Al3Hf (I4/mmm), jump of one host Hf atom into a neighboring Hf vacancy, 3.92 Å jump with fractional vector 0, -1, 0, D022 structure; RPBE (remark: not checked against measurements; may depend on the cell's size; another atom leaves its site on the way); energy barrier: 3.77 eV